crystal & space group & theory & lowest optical-branch frequency at the BZ center (negative for an imaginary mode) [1/cm] \\
\hline
Ti$_3$SnC & Pm$\bar{3}$m & SG4 & 171.1 \\